DFT results

r2SCAN+D3(BJ)-ATM gives the Fr₅Br₂I₃ (110) surface (C2/m, monoclinic) (10.1 Å thick) an electron affinity of 1.40 eV. DFT (PBEsol) predicts that the (11-20) surface plane of SrRh₂O₆ (strontium rhodium oxide) (P-31m, trigonal) (7.8 Å thick) (remark: doubtful) has an electron affinity of 5.69 eV. HSEsol predicts that the (100) surface of CuTa2O6 (P-1) (10.9 Å film) (remark: not the ground state) has an electron affinity of 4.18 eV. HISS gives the (010) surface of Ga2SSeTe (Cm) (7.8 Å film) an electron affinity of 3.56 eV. r2SCAN+D3(BJ)-ATM gives a 2D sheet of ZrTeS₄ an electron affinity of 4.79 eV. r2SCAN+D3(BJ) predicts that a 2D sheet of TiSn₃S₈ (titanium tin sulfide) (P2/m, monoclinic) (2-layer slab) has an electron affinity of 5.98 eV. HSE06 hybrid DFT predicts that the (100) surface plane of Cs₂HgSnTe₄ (cesium mercury tin telluride) (I-42m, tetragonal) (9.0 Å thick) has an electron affinity of 3.56 eV. HSEsol gives the Sc₄GeO₈ (100) surface (C2/m, monoclinic) (10.1 Å thick) an electron affinity of 3.77 eV.